Computed values

Compound	Case	Theory	Remark	Core-level F 1s binding-energy shift (relative to F bonded to Xe in gaseous XeF2) [eV]
amorphous Al<sub>2</sub>O<sub>3</sub> surface at a coverage of 7.2 F atoms per nm²	F atom (bonded to 2 Al of the surface) of reacted XeF2 (split into Xe (with no bond to the surface) and 2 × F (on Al)), coverage 0.90 per nm²	HSE06 ΔSCF on r2SCAN+rVV10 geometries	not checked against measurements; one small patch, and a learned potential made the glass; the surface is metastable, as it has a lower form; other products may be lower	3.68